DFT results

With DFT (r2SCAN), we obtain for La4AgGeN in Cmcm an EFG V_zz (N) of 2.38 ×10²¹ V/m², an EFG asymmetry parameter η at the N site of 0.02, a magnitude of C_Q(N) of 1.18 MHz and a highest pure quadrupole resonance frequency of nitrogen of 0.890 MHz.